Calculated properties

crystal & space group & system & theory & remark & result & experiment \\
\hline
Mg-Ta-Co-Au compound MgTaCoAu & P4mm & - & LDA & doubtful: it includes the strain energy of another functional's geometry & E_f -0.2 eV atom⁻¹ & - \\
tin oxide SnO2 & Pbca & - & SG4 & - & bulk modulus B0 164 GPa & SnO2 (rutile, P42/mnm): bulk modulus = 212.31 GPa (298 K, adiabatic, Hill average from single-crystal constants, ultrasonic pulse) \\
Sc-Ag compound ScAg5 & C2/m & (010) plane strained biaxially by -1% & SG4 & - & electronic DOS in a window of about ±0.2 eV centered on the Fermi energy 0.473 states/eV per atom & - \\
AgCu2GaS4 & Pmn21 & - & r2SCAN-L & - & electronic DOS in a window of about ±0.4 eV centered on the Fermi energy 0.693 states/eV per atom & - \\